Calculated properties

crystal, symmetry, method, remark, mixing energy relative to CaSiO3 and CaGeO3 in the Pm-3m structure [meV atom⁻¹]
ordered CaSi0.5Ge0.5O3, "Fm-3m, cubic", r2SCAN, doubtful: the cell and its end members may not have kept one structure, 1.172